Simulation summary

rhombohedral Hf2VIr3 (R-3m, no. 166); r2SCAN; magnetic moment 0.0 μB/atom
triclinic MgMo6S8 (P-1, no. 2); r2SCAN; magnetic moment 0.0 μB/atom
tetragonal SrLaNi2N2 (P-4m2, no. 115); r2SCAN; magnetic moment 0.2 μB/atom
rhombohedral Ta2Sn2C (R-3m, no. 166); PBE; magnetic moment 0.0 μB/atom
hexagonal Cs2Pt3Tl5 (P6/mmm, no. 191); r2SCAN; magnetic moment 0.0 μB/atom
rhombohedral Ra3La4O9 (R3, no. 146); r2SCAN; magnetic moment 0.0 μB/atom
tetragonal Lu2Ir2Bi (I4/mmm, no. 139); r2SCAN+rVV10; magnetic moment 0.0 μB/atom
KBa4B3N6 (R-3m); r2SCAN; magnetic moment 0.0 μB/atom
monoclinic ThSnI6 (P2_1/m, no. 11); r2SCAN+rVV10; magnetic moment 0.0 μB/atom
tetragonal Ti2NiSn (P-4m2, no. 115); r2SCAN (remark: the magnetic order is undecided); magnetic moment 0.1 μB/atom
trigonal TlNb6S8 (P-3, no. 147); r2SCAN; magnetic moment 0.0 μB/atom
cubic LaPd3H (Pm-3m, no. 221); r2SCAN+rVV10; magnetic moment 0.0 μB/atom
rhombohedral HfTiN2 (R-3m, no. 166); r2SCAN; magnetic moment 0.0 μB/atom
ThNI (P4/nmm); r2SCAN+D4; magnetic moment 0.0 μB/atom
LaLuAg2 (Fm-3m); r2SCAN; magnetic moment 0.0 μB/atom
PbPo(BO3)2 (R-3); r2SCAN+rVV10; magnetic moment 0.0 μB/atom
orthorhombic Sr2Pt2Zn (Immm, no. 71); PBE; magnetic moment 0.0 μB/atom
glaserite-type K3TmV2O8; r2SCAN (remark: 4f moments left out); magnetic moment 0.0 μB/atom
rocksalt mercury oxide (Fm-3m, no. 225); PBE; magnetic moment 0.0 μB/atom
PbCdTeO6 (P-31c); r2SCAN+rVV10; magnetic moment 0.0 μB/atom
LiMgH3 (R32); r2SCAN; magnetic moment 0.0 μB/atom
trigonal ZnF2 (zinc difluoride) (P3_121, no. 152); r2SCAN; magnetic moment 0.0 μB/atom
cubic VOs2Be (Fm-3m, no. 225); r2SCAN; magnetic moment 0.0 μB/atom
hexagonal LiBaIr (P6_3/mmc, no. 194); PBE; magnetic moment 0.0 μB/atom
LiSi11BO24 (C2); r2SCAN; magnetic moment 0.0 μB/atom
tetragonal Ra3Ga2O5Br2 (I4/mmm, no. 139); r2SCAN+rVV10; magnetic moment 0.0 μB/atom
defect chalcopyrite zinc gallium sulfide; r2SCAN; magnetic moment 0.0 μB/atom
AuCu3-type TmPt3; r2SCAN (remark: 4f moments left out); magnetic moment 0.0 μB/atom
orthorhombic LiYTiO4 (Pnma, no. 62); r2SCAN; magnetic moment 0.0 μB/atom
trigonal Ca3Al2Si6 (P-3m1, no. 164); r2SCAN; magnetic moment 0.0 μB/atom
monoclinic Pb2CdO2I2 (C2/m, no. 12); r2SCAN+rVV10; magnetic moment 0.0 μB/atom
CsPt2Ge2 (I4/mmm); r2SCAN; magnetic moment 0.0 μB/atom